{"compound": "Sc6Sn2O", "space_group": "Fm-3m, no. 225", "method": "r²SCAN, for the best-conducting or the mean polarisation", "remark": "above a zero of ε1 at 0.32 eV that is too damped to count", "lowest plasmon energy ħω_p (highest-conductivity or averaged polarization) [eV]": 13.96}
{"compound": "Sr2Ni3Ge5", "space_group": "Ibam", "method": "r²SCAN, for the best-conducting or the mean polarisation", "remark": "above a zero of ε1 at 3.23 eV that is too damped to count", "lowest plasmon energy ħω_p (highest-conductivity or averaged polarization) [eV]": 14.63}
{"compound": "Fe7Ni", "space_group": "Im-3m, no. 229", "method": "r²SCAN, for the best-conducting or the mean polarisation", "lowest plasmon energy ħω_p (highest-conductivity or averaged polarization) [eV]": 7.11}
{"compound": "ScRe2", "space_group": "P63/mmc, no. 194", "method": "r²SCAN, for the best-conducting or the mean polarisation", "remark": "above a zero of ε1 at 1.05 eV that is too damped to count", "lowest plasmon energy ħω_p (highest-conductivity or averaged polarization) [eV]": 17.60}
{"compound": "Y2Mo3Si4", "space_group": "P21/c, no. 14", "method": "r²SCAN, for the best-conducting or the mean polarisation", "lowest plasmon energy ħω_p (highest-conductivity or averaged polarization) [eV]": 18.53}
{"compound": "SrPd5", "space_group": "P6/mmm, no. 191", "method": "r²SCAN, for the best-conducting or the mean polarisation", "remark": "above a zero of ε1 at 0.96 eV that is too damped to count", "lowest plasmon energy ħω_p (highest-conductivity or averaged polarization) [eV]": 7.68}
{"compound": "MnNiAl2", "space_group": "P4/mmm, no. 123", "system": "wavelength: 633, thickness: 10", "method": "r²SCAN, for the best-conducting or the mean polarisation", "remark": "above a zero of ε1 at 2.09 eV that is too damped to count", "lowest plasmon energy ħω_p (highest-conductivity or averaged polarization) [eV]": 18.40}
{"compound": "Hf4CO", "space_group": "P21/c, no. 14", "method": "r²SCAN, for the best-conducting or the mean polarisation", "remark": "above a zero of ε1 at 2.02 eV that is too damped to count", "lowest plasmon energy ħω_p (highest-conductivity or averaged polarization) [eV]": 17.08}
{"compound": "PrMgSn", "space_group": "I4/mmm, no. 139", "method": "r²SCAN, for the best-conducting or the mean polarisation", "remark": "above a zero of ε1 at 1.16 eV that is too damped to count", "lowest plasmon energy ħω_p (highest-conductivity or averaged polarization) [eV]": 12.89}
{"compound": "LuCo3Be2", "space_group": "P6/mmm, no. 191", "method": "r²SCAN, for the best-conducting or the mean polarisation", "lowest plasmon energy ħω_p (highest-conductivity or averaged polarization) [eV]": 7.50}
{"compound": "Sc6RhTe2", "space_group": "P-62m, no. 189", "method": "r²SCAN, for the best-conducting or the mean polarisation", "remark": "above a zero of ε1 at 0.94 eV that is too damped to count", "lowest plasmon energy ħω_p (highest-conductivity or averaged polarization) [eV]": 15.18}
{"compound": "Sr7In3N2", "space_group": "Cmmm, no. 65", "method": "r²SCAN, for the best-conducting or the mean polarisation", "remark": "above a zero of ε1 at 0.70 eV that is too damped to count", "lowest plasmon energy ħω_p (highest-conductivity or averaged polarization) [eV]": 6.93}
{"compound": "Zr3N2", "space_group": "R-3c, no. 167", "method": "r²SCAN, for the best-conducting or the mean polarisation", "remark": "above a zero of ε1 at 2.02 eV that is too damped to count", "lowest plasmon energy ħω_p (highest-conductivity or averaged polarization) [eV]": 13.64}
{"compound": "Sc4ZrN4", "space_group": "I4/m", "system": "wavelength: 555, thickness: 200", "method": "PBEsol, for the best-conducting or the mean polarisation", "remark": "above a zero of ε1 at 2.08 eV that is too damped to count", "lowest plasmon energy ħω_p (highest-conductivity or averaged polarization) [eV]": 13.41}
{"compound": "Mn2Ni5Ge", "space_group": "P4/mmm", "method": "r²SCAN, for the best-conducting or the mean polarisation", "lowest plasmon energy ħω_p (highest-conductivity or averaged polarization) [eV]": 14.91}
{"compound": "Nb7Mo5", "space_group": "Cmmm, no. 65", "method": "r²SCAN, for the best-conducting or the mean polarisation", "lowest plasmon energy ħω_p (highest-conductivity or averaged polarization) [eV]": 11.01}
{"compound": "Pt5TlP", "space_group": "P4/mmm, no. 123", "method": "r²SCAN, for the best-conducting or the mean polarisation", "remark": "above a zero of ε1 at 0.53 eV that is too damped to count", "lowest plasmon energy ħω_p (highest-conductivity or averaged polarization) [eV]": 18.65}
{"compound": "Tm5S7", "space_group": "C2/m, no. 12", "method": "r²SCAN+rVV10, for the best-conducting or the mean polarisation", "lowest plasmon energy ħω_p (highest-conductivity or averaged polarization) [eV]": 1.28}
{"compound": "Sc5S7", "space_group": "C2/m, no. 12", "method": "r²SCAN, for the best-conducting or the mean polarisation", "remark": "above a zero of ε1 at 1.03 eV that is too damped to count", "lowest plasmon energy ħω_p (highest-conductivity or averaged polarization) [eV]": 19.52}
{"compound": "CaZn", "space_group": "Cmcm, no. 63", "method": "r²SCAN, for the best-conducting or the mean polarisation", "remark": "above a zero of ε1 at 3.92 eV that is too damped to count", "lowest plasmon energy ħω_p (highest-conductivity or averaged polarization) [eV]": 10.62}
{"compound": "CaYCu3", "space_group": "Cmcm", "system": "wavelength: 633, thickness: 10", "method": "r²SCAN, for the best-conducting or the mean polarisation", "remark": "above a zero of ε1 at 7.19 eV that is too damped to count", "lowest plasmon energy ħω_p (highest-conductivity or averaged polarization) [eV]": 11.57}
{"compound": "PrAgSb2", "space_group": "P4/nmm", "method": "r²SCAN, for the best-conducting or the mean polarisation", "remark": "above a zero of ε1 at 1.83 eV that is too damped to count", "lowest plasmon energy ħω_p (highest-conductivity or averaged polarization) [eV]": 13.98}
{"compound": "Mn4GaAl5", "space_group": "P4/mmm, no. 123", "method": "r²SCAN, for the best-conducting or the mean polarisation", "remark": "above a zero of ε1 at 1.06 eV that is too damped to count", "lowest plasmon energy ħω_p (highest-conductivity or averaged polarization) [eV]": 17.22}
{"compound": "Mg2Pd2Ga", "space_group": "Immm, no. 71", "method": "r²SCAN, for the best-conducting or the mean polarisation", "lowest plasmon energy ħω_p (highest-conductivity or averaged polarization) [eV]": 11.43}